DFT results

When Na3LuCl6 [R-3] is calculated with PET-OMAD-S (machine-learned potential), the c44 is 12.55 GPa, the polycrystalline Poisson's ratio ν (Hill average) is 0.316, the v_L (polycrystal) is 3.620 km/s, the polycrystalline transverse sound velocity is 1.878 km/s and the elastic Debye temperature θ_D is 212.2 K.
When NbTi₄CN₄ [I4/mmm] is calculated with PET-OMAD-S (machine-learned potential), the c44 is 127.5 GPa, the polycrystalline Poisson's ratio ν (Hill average) is 0.241, the v_L (polycrystal) is 8.915 km/s, the polycrystalline transverse sound velocity is 5.204 km/s and the elastic Debye temperature θ_D is 806.2 K.
When GeCr₂VSe₆ [R3] is calculated with MACE-MPA-0 (machine-learned potential), the c44 is 31.10 GPa, the polycrystalline Poisson's ratio ν (Hill average) is 0.295, the v_L (polycrystal) is 4.089 km/s, the polycrystalline transverse sound velocity is 2.205 km/s and the elastic Debye temperature θ_D is 265.3 K.
We ran MACE-MPA-0 (machine-learned potential) on ZrHfB₄ [P6/mmm] and found that its c44 is 254.7 GPa, its polycrystalline Poisson's ratio ν (Hill average) is 0.154, its v_L (polycrystal) is 7.995 km/s, its polycrystalline transverse sound velocity is 5.111 km/s and its elastic Debye temperature θ_D is 770.3 K.
We ran DFT-PBEsol on InZnCaBa [F-43m] and found that its c44 is 23.23 GPa, its polycrystalline Poisson's ratio ν (Hill average) is 0.272, its v_L (polycrystal) is 3.281 km/s, its polycrystalline transverse sound velocity is 1.836 km/s and its elastic Debye temperature θ_D is 195.3 K.
When SnMgSb₂ [I-42d] is calculated with MACE-MPA-0 (machine-learned potential), the c44 is 15.25 GPa, the polycrystalline Poisson's ratio ν (Hill average) is 0.383, the v_L (polycrystal) is 3.576 km/s, the polycrystalline transverse sound velocity is 1.555 km/s and the elastic Debye temperature θ_D is 159.6 K.
When YFeIrSi2 [I-4m2] is calculated with SevenNet-l3i5 (machine-learned potential), the c44 is 67.88 GPa, the polycrystalline Poisson's ratio ν (Hill average) is 0.321, the v_L (polycrystal) is 5.459 km/s, the polycrystalline transverse sound velocity is 2.802 km/s and the elastic Debye temperature θ_D is 371.3 K.
When cadmium selenide [P4₂/mnm] is calculated with GAM, the c44 is 11.00 GPa and the polycrystalline Poisson's ratio ν (Hill average) is 0.351. In the lab, CdSe (P63mc) shows a Poisson's ratio of 0.37.
When Sn₃PtIr₂La₃ [P-62m] is calculated with PET-OMAD-S (machine-learned potential), the c44 is 42.76 GPa, the polycrystalline Poisson's ratio ν (Hill average) is 0.338, the v_L (polycrystal) is 3.796 km/s, the polycrystalline transverse sound velocity is 1.876 km/s and the elastic Debye temperature θ_D is 221.6 K.
We ran SevenNet-l3i5 (machine-learned potential) on cesium manganese bromide [P6₃/mmc] (remark: not the ground state) and found that its c44 is 1.48 GPa and its polycrystalline Poisson's ratio ν (Hill average) is 0.348. Experimentally, it has a C44 of 2.9 GPa (single crystal, 298 K, ultrasonic phase comparison).
We ran PET-MAD-S 1.6 (machine-learned potential) on Pt₃Rh₂ [I4/mmm] and found that its c44 is 94.88 GPa, its polycrystalline Poisson's ratio ν (Hill average) is 0.342, its v_L (polycrystal) is 4.360 km/s, its polycrystalline transverse sound velocity is 2.135 km/s and its elastic Debye temperature θ_D is 291.3 K.
When FeCoPt [I4mm] is calculated with MACE-MPA-0 (machine-learned potential), the c44 is 105.9 GPa, the polycrystalline Poisson's ratio ν (Hill average) is 0.315, the v_L (polycrystal) is 4.849 km/s, the polycrystalline transverse sound velocity is 2.519 km/s and the elastic Debye temperature θ_D is 355.8 K.
When Al₃Fe₈ [R-3m] is calculated with SevenNet-l3i5 (machine-learned potential), the c44 is 49.01 GPa, the polycrystalline Poisson's ratio ν (Hill average) is 0.345, the v_L (polycrystal) is 5.690 km/s, the polycrystalline transverse sound velocity is 2.764 km/s and the elastic Debye temperature θ_D is 403.7 K.
When Ga₂CuAgSe₄ [I-4] is calculated with DFT-HSE06, the c44 is 33.14 GPa, the polycrystalline Poisson's ratio ν (Hill average) is 0.319, the v_L (polycrystal) is 4.100 km/s, the polycrystalline transverse sound velocity is 2.115 km/s and the elastic Debye temperature θ_D is 245.8 K.
We ran DFT-PBEsol on Zn₂RuZr₃ [P-3m1] and found that its c44 is 36.93 GPa, its polycrystalline Poisson's ratio ν (Hill average) is 0.368, its v_L (polycrystal) is 4.930 km/s, its polycrystalline transverse sound velocity is 2.254 km/s and its elastic Debye temperature θ_D is 291.1 K.
We ran SevenNet-l3i5 (machine-learned potential) on CrAl4 [I4/m] (remark: doubtful: it relaxed to a cell whose proportions differ from the given one's by over 8%) and found that its c44 is 39.14 GPa, its polycrystalline Poisson's ratio ν (Hill average) is 0.360, its v_L (polycrystal) is 6.715 km/s, its polycrystalline transverse sound velocity is 3.139 km/s and its elastic Debye temperature θ_D is 429.0 K.
When GaInSc₂O₆ [R-3] is calculated with AM05, the c44 is 51.78 GPa, the highest phonon frequency at q = 0 for the cell used in the calculation is 611.3 1/cm, the polycrystalline Poisson's ratio ν (Hill average) is 0.296, the v_L (polycrystal) is 6.713 km/s, the polycrystalline transverse sound velocity is 3.616 km/s and the elastic Debye temperature θ_D is 520.7 K.
We ran MACE-MPA-0 (machine-learned potential) on Al₂In₆Ba [P4/mmm] (remark: doubtful: it relaxed to a cell whose proportions differ from the given one's by over 8%) and found that its c44 is 1.29 GPa, its highest phonon frequency at q = 0 for the cell used in the calculation is 277.3 1/cm and its polycrystalline Poisson's ratio ν (Hill average) is 0.438.
When Hg2SSe [I-42d] is calculated with DFT-PBEsol, the c44 is 23.27 GPa, the polycrystalline Poisson's ratio ν (Hill average) is 0.376, the v_L (polycrystal) is 3.103 km/s, the polycrystalline transverse sound velocity is 1.382 km/s and the elastic Debye temperature θ_D is 154.7 K.
We ran EAM (force field) on Ta2Pt [I4/mcm] and found that its c44 is 66.77 GPa, its polycrystalline Poisson's ratio ν (Hill average) is 0.361, its v_L (polycrystal) is 3.983 km/s, its polycrystalline transverse sound velocity is 1.857 km/s and its elastic Debye temperature θ_D is 238.5 K.
We ran SevenNet-0 (machine-learned potential) on La₂Ca₄As₃O₂ [I4/mmm] and found that its c44 is 16.24 GPa, its polycrystalline Poisson's ratio ν (Hill average) is 0.335, its v_L (polycrystal) is 4.462 km/s, its polycrystalline transverse sound velocity is 2.224 km/s and its elastic Debye temperature θ_D is 259.1 K.
We ran PET-MAD-S 1.6 (machine-learned potential) on LaRu2GeSi [I4mm] and found that its c44 is 47.21 GPa, its polycrystalline Poisson's ratio ν (Hill average) is 0.299, its v_L (polycrystal) is 4.371 km/s, its polycrystalline transverse sound velocity is 2.341 km/s and its elastic Debye temperature θ_D is 294.7 K.
We ran PET-OMAD-S (machine-learned potential) on Cu₂SrBaSi₂ [P-3m1] and found that its c44 is 26.20 GPa, its polycrystalline Poisson's ratio ν (Hill average) is 0.323, its v_L (polycrystal) is 4.158 km/s, its polycrystalline transverse sound velocity is 2.126 km/s and its elastic Debye temperature θ_D is 248.8 K.
When W3MoCr2 [P4/mmm] is calculated with PET-OMat-S (machine-learned potential), the c44 is 105.5 GPa, the polycrystalline Poisson's ratio ν (Hill average) is 0.303, the v_L (polycrystal) is 5.492 km/s, the polycrystalline transverse sound velocity is 2.921 km/s and the elastic Debye temperature θ_D is 397.5 K.
When Mo₂TaCN₂ [P-6m2] is calculated with SevenNet-0 (machine-learned potential), the c44 is 93.23 GPa, the polycrystalline Poisson's ratio ν (Hill average) is 0.355, the v_L (polycrystal) is 7.218 km/s, the polycrystalline transverse sound velocity is 3.418 km/s and the elastic Debye temperature θ_D is 521.0 K.
When PtIn5 [I4/mcm] is calculated with PET-MAD-S 1.6 (machine-learned potential), the c44 is 14.83 GPa, the polycrystalline Poisson's ratio ν (Hill average) is 0.356, the v_L (polycrystal) is 3.156 km/s, the polycrystalline transverse sound velocity is 1.493 km/s and the elastic Debye temperature θ_D is 175.6 K.
We ran PET-OMat-S (machine-learned potential) on Co2PtNi2 [I4/mmm] and found that its c44 is 120.4 GPa, its polycrystalline Poisson's ratio ν (Hill average) is 0.307, its v_L (polycrystal) is 5.248 km/s, its polycrystalline transverse sound velocity is 2.771 km/s and its elastic Debye temperature θ_D is 403.8 K.
We ran MACE-MPA-0 (machine-learned potential) on Sc2Pd2Sn [R-3m] and found that its c44 is 27.94 GPa, its polycrystalline Poisson's ratio ν (Hill average) is 0.389, its v_L (polycrystal) is 3.978 km/s, its polycrystalline transverse sound velocity is 1.694 km/s and its elastic Debye temperature θ_D is 215.1 K.
When AlZnY₄ [P4/mmm] is calculated with PET-OMat-S (machine-learned potential), the c44 is 40.18 GPa, the polycrystalline Poisson's ratio ν (Hill average) is 0.273, the v_L (polycrystal) is 4.236 km/s, the polycrystalline transverse sound velocity is 2.367 km/s and the elastic Debye temperature θ_D is 262.6 K.
When Ti6IrCo [I4/mmm] is calculated with PET-OMat-S (machine-learned potential), the c44 is 77.83 GPa, the polycrystalline Poisson's ratio ν (Hill average) is 0.316, the v_L (polycrystal) is 5.461 km/s, the polycrystalline transverse sound velocity is 2.831 km/s and the elastic Debye temperature θ_D is 377.7 K.
When In3BN4 [P63mc] is calculated with GFN1-xTB (tight binding), the c44 is 39.02 GPa and the polycrystalline Poisson's ratio ν (Hill average) is 0.324.
We ran MACE-MPA-0 (machine-learned potential) on Ir₃AlY₂ [R-3m] and found that its c44 is 34.73 GPa, its highest phonon frequency at q = 0 for the cell used in the calculation is 313.4 1/cm, its polycrystalline Poisson's ratio ν (Hill average) is 0.349, its v_L (polycrystal) is 4.225 km/s, its polycrystalline transverse sound velocity is 2.037 km/s and its elastic Debye temperature θ_D is 258.8 K.